Simulation summary

cotunnite-type calcium hydride (Pnma, no. 62), (010) slab, 3.5 Å thick film | PBE0@PBE | electron affinity (EA): 0.83 eV